{"formula": "zinc-blende AlAs", "sg": "F-43m", "case": "Cu on Al's site", "xc": "DD-RSH-CAM", "remark": "this method missed its lab check on levels", "emission bandwidth at room temperature for electron capture by a center of charge -1 [eV]": 0.24}
{"formula": "β-Si3N4", "sg": "P63/m", "case": "interstitial P", "xc": "HSE06", "remark": "a lower state may be missing; this method missed its lab check on levels", "luminescence band width at room temperature for capture of a hole by the defect with charge -1 [eV]": 0.62}